Simulation summary

Calculations on a (011)-oriented ZrRhCu2 surface (Pmmn) with r2SCAN+rVV10 yield a work function φ of 4.54 eV.
With r²SCAN, we obtain for a (130)-oriented Ag6ZnIn2 surface (Cmcm) a work function φ of 4.16 eV.
Calculations on a (10-13)-oriented La3Bi2Se surface (P-3m1) with r²SCAN yield a work function φ of 3.03 eV.
With r²SCAN, we obtain for a (100)-oriented pyrite-type RhTe2 surface a work function φ of 4.57 eV.
Calculations on a (131)-oriented PdCu4 surface (Cmmm) with r²SCAN yield a work function φ of 4.65 eV.
Calculations on a (001)-oriented Ti2P surface (Pnma) with r²SCAN yield a work function φ of 3.94 eV.
Calculations on a (110)-oriented Mn3As surface (Cmcm) with r²SCAN yield a work function φ of 4.14 eV.
Calculations on a (103)-oriented ErMnAl surface (Imma) with r²SCAN yield a work function φ of 3.59 eV.
Calculations on the (110) surface of HfMoTc2 (Fm-3m) with r²SCAN yield a work function φ of 4.47 eV.
Calculations on a (110)-oriented Rh3Te2 surface (Cmcm) with r²SCAN yield a work function φ of 4.67 eV.
With r2SCAN+rVV10, we obtain for a (118)-oriented Ni7InAs2 surface (I4/mmm) (ISPIN = 1) a work function φ of 4.90 eV.
Calculations on a (100)-oriented TiV4W surface (F-43m) with r²SCAN yield a work function φ of 3.69 eV.
With r²SCAN, we obtain for a (010)-oriented Sc5CO5 surface (C2/m) a work function φ of 1.88 eV.
Calculations on a (10-12)-oriented Rh3CuAl2 surface (P-3m1) with r²SCAN yield a work function φ of 4.84 eV.
With r²SCAN, we obtain for a (1-21)-oriented V13Re2 surface (P-1) a work function φ of 4.77 eV.
Calculations on a (100)-oriented LaRhBi2 surface (P4/nmm) with r2SCAN+rVV10 yield a work function φ of 3.64 eV.
With r²SCAN, we obtain for the (310) surface of Zr4NiCu (I422) (no spin) a work function φ of 3.71 eV.
With r²SCAN, we obtain for the (100) surface of Pd5Al3 (Pbam) a work function φ of 4.47 eV.
With r²SCAN, we obtain for a (0001)-oriented PrAl2Si2 surface (P-3m1) a work function φ of 4.34 eV.
With r²SCAN, we obtain for the (101) surface of MnP-type PdGe (Pnma) a work function φ of 4.83 eV.
Calculations on a (100)-oriented Hf4MoIr3 surface (I4/mmm) with r²SCAN yield a work function φ of 4.39 eV.
Calculations on a (001)-oriented Ba2Bi surface (I4/mmm) with r2SCAN+rVV10 yield a work function φ of 1.74 eV.
With r²SCAN, we obtain for a (11-21)-oriented NaAg3Ga2 surface (P6/mmm) a work function φ of 4.10 eV.
With r2SCAN+rVV10, we obtain for a (100)-oriented Sr4LaTi5O15 surface (C2/m) a work function φ of 3.61 eV.
Calculations on the (31-2) surface of Ho5CuS4 (C2/m) with r²SCAN yield a work function φ of 2.79 eV.
With r²SCAN, we obtain for a (001)-oriented Ba3Ti3O8 surface (C2/m) a work function φ of 2.27 eV.
With PBEsol, we obtain for a (010)-oriented Sc3Co2Ge3 surface (Cmcm) (ISPIN = 1) a work function φ of 3.40 eV.
Calculations on the (100) surface of Y2Zr3Si4 (P41212) with r²SCAN yield a work function φ of 3.74 eV.
With r²SCAN, we obtain for a (110)-oriented BiRe2O6 surface (C2/c) a work function φ of 4.57 eV.
Calculations on a (10-10)-oriented Sm3TiSb5 surface (P63/mcm) with r²SCAN yield a work function φ of 3.60 eV.
Calculations on a (10-17)-oriented ordered ScSe0.8S0.2 surface (R-3m) with r²SCAN yield a work function φ of 3.09 eV.
With r²SCAN, we obtain for a (112)-oriented Pd4Cu3 surface (C2/m) a work function φ of 5.05 eV.